Calculated properties

formula; space group; system; functional; remark; diffusion barrier along [100] without ZPE correction [eV]; ZPE-corrected migration barrier in the [100] direction (ZPE from r2SCAN) [eV]
NiSi; Pnma; migration of the N interstitial; PBEsol on rescaled r²SCAN geometries; "not checked against measurements; one hop wasn't confirmed by a DFT saddle, so a barrier may be higher; reaching this path from the most stable site may cost more"; 0.83; 0.80